First-principles data

Task: estimate the DFT-HSE06 result for monoclinic Hg2As3Br(110) surface [C2/c, monoclinic] (12.1 Å thin film).
Answer: theoretical Eg^dir 1.759 eV

Task: estimate the HSE06+D3(BJ) result for Vac_S[0] (next to 3 Pt) in monoclinic IrPt2S6 [C2/m, monoclinic] (27 atoms/cell).
Answer: D(E) averaged from about 0.4 eV below to about 0.4 eV above EF 0.256 states/eV per atom

Task: estimate the DFT-r2SCAN result for tetragonal Mg4LaIr2(100) surface [P42/mnm, tetragonal] (12.6 Å thin film).
Answer: work function Φ 3.81 eV

Q: What does r2SCAN+D3(BJ) give for monoclinic TaCl3Br [C2/m, monoclinic]?
A: The ΔEf is -1.51 eV/atom.

Task: estimate the rVV10 result for N_S (site 5 of 8) in triclinic MoV3S8 [P1, triclinic] (1 out of 16).
Answer: D(E) averaged from about 0.4 eV below to about 0.4 eV above EF 0.492 states/eV per atom, degree of spin polarisation around EF -5.67 %, total spin magnetic moment of the cell 3.006 μB and maximum local spin moment 0.763 μB

Q: What does DFT (LDA) give for trigonal Cs2CaCdI6(10-10) surface [P-3m1, trigonal] (21.4 Å thin film) (remark: doubtful: it includes the strain energy of another functional's geometry)?
A: The surface formation energy is 0.10 J/m^2.

Task: estimate the DFT-PBEsol result for the (11-20) surface of Hf4BiAsP2 [P-6m2] (3.7 Å film).
Answer: surface formation energy 1.32 J/m^2

Task: estimate the DFT-r2SCAN result for orthorhombic V3Ru5(100) surface [Pbam, orthorhombic] (10.4 Å thin film).
Answer: avg. NN distance rNN 2.421 Å, film thickness (nucleus to nucleus) 9.287 Å and shortest interatomic contact 2.274 Å

Task: estimate the DFT-r2SCAN result for As substituting for In in PdIn [Pm-3m] (1 in 16).
Answer: D(E) averaged from about 0.4 eV below to about 0.4 eV above EF 0.318 states/eV per atom

Task: estimate the DFT-PBEsol result for tetragonal Sc3Cu2Al [P4/mmm, tetragonal].
Answer: V/N 17.3 A^3/atom

Task: estimate the DFT-HSE06 result for Vac_Y[0] (20-fold site) in monoclinic YRh2Pt [C2/m, monoclinic] (36-atom simulation cell, with respect to the elemental phases) (remark: doubtful: it includes the strain energy of another functional's geometry).
Answer: formation energy 6.05 eV

Task: estimate the DFT-PBEsol result for monoclinic Pt2Co4NiIr3Al10 [Cm, monoclinic].
Answer: ΔEf -0.76 eV/atom

Q: What does DFT-HSE06 give for orthorhombic Ca10InHg5 [Cmme, orthorhombic] (dopants far apart) (remark: doubtful: it includes the strain energy of another functional's geometry)?
A: The defect–defect interaction energy (negative if attractive) is -0.022 eV.

Task: estimate the PET-OMat-S (machine-learned potential) result for Bi_Se (site 1 of 5) in monoclinic Mg2Cd3Se5 [Cm, monoclinic] (1 out of 15).
Answer: energy of substitution 2.66 eV

Task: estimate the HISS result for Ti substituting for Pt in fluorite-type PtAl2 [Fm-3m] (1 in 8).
Answer: D(E) averaged from about 0.4 eV below to about 0.4 eV above EF 0.357 states/eV per atom

Q: What does rVV10 give for monoclinic IrPS3Se [C2/m, monoclinic]?
A: The ΔEf is -0.34 eV/atom.

Q: What does DFT-r2SCAN give for orthorhombic Ca2GeP2(100) surface [Cmc21, orthorhombic] (3.8 Å thin film)?
A: The surface formation energy is 0.66 J/m^2.

Task: estimate the DFT-HSE06 result for Cd_Al in monoclinic Sc4InAlN6 [P2/m, monoclinic] (1 out of 4) (remark: doubtful: it includes the strain energy of another functional's geometry).
Answer: energy of substitution 5.00 eV

Task: estimate the WC result for monoclinic Au2Pd3Sn2(001) surface [C2/m, monoclinic] (13.0 Å thin film).
Answer: D(E) averaged from about 0.2 eV below to about 0.2 eV above EF 0.393 states/eV per atom

Task: estimate the DFT-r2SCAN result for Ga_Si[0] in cubic RuCoGaSi [F-43m, cubic] (32 atoms/cell).
Answer: D(E) averaged from about 0.4 eV below to about 0.4 eV above EF 0.386 states/eV per atom

Task: estimate the DFT-r2SCAN result for tetragonal V6Ga2C [I4/mmm, tetragonal].
Answer: ΔEf -0.35 eV/atom

Task: estimate the r2SCAN+rVV10 result for rhombohedral In2AuCoSb2 [R-3m, rhombohedral].
Answer: ΔEf -0.03 eV/atom

Q: What does SevenNet-0+D3(BJ) (machine-learned potential) give for ZrS2Br2 [C2/m]?
A: The ΔEf is -1.37 eV/atom.

Task: estimate the PBEsol+DMFT result for tetragonal La3Ni2N3P2 [I4/mmm, tetragonal].
Answer: largest long-lived d-shell local moment in the paramagnetic state 0.010 μB, maximum equal-time d-shell moment 0.783 μB and mass enhancement factor 1.027

Q: What does DFT-HSE06 give for Vac_Pd[0] (next to 3 Ag and 9 Pd) in rhombohedral Pd4Ag [R-3m, rhombohedral] (35 atoms/cell)?
A: The D(E) averaged from about 0.4 eV below to about 0.4 eV above EF is 0.963 states/eV per atom.

Task: estimate the DFT-r2SCAN result for RbInTe [P21/m].
Answer: V/N 39.7 A^3/atom

Task: estimate the DFT-PBEsol result for a (100) film of BaPtAuBi2 (about 10 Å thick (on the ordered crystal's own axes), with Sb for the outermost Bi).
Answer: theoretical band gap 0.00 eV

Q: What does DFT-HSE06 give for monoclinic TaNbW2Mo4 [P2/m, monoclinic]?
A: The V/N is 16.0 A^3/atom.

Q: What does DFT (LDA) give for triclinic CrZnSF5 [P1, triclinic]?
A: The maximum local spin moment is 2.955 μB.

Task: estimate the r2SCAN+SOC result for Nb_Zr (12-fold site) in trigonal Zr6SiSb2 [P31m, trigonal] (1 out of 18) (remark: doubtful: it includes the strain energy of another functional's geometry).
Answer: energy of substitution 0.74 eV

Task: estimate the DFT-r2SCAN result for Mn4LiCo7Si4 [Amm2] (middle pair).
Answer: D(E) averaged from about 0.4 eV below to about 0.4 eV above EF 0.403 states/eV per atom, degree of spin polarisation around EF 45.24 %, total spin magnetic moment of the cell 36.05 μB, maximum local spin moment 3.251 μB and defect–defect interaction energy (negative if attractive) -0.071 eV

Task: estimate the DFT-r2SCAN result for a film with its surfaces parallel to the (100) planes of TaRuRhGe (about 8 Å thick, with iridium in place of the outermost rhodium).
Answer: theoretical band gap 0.00 eV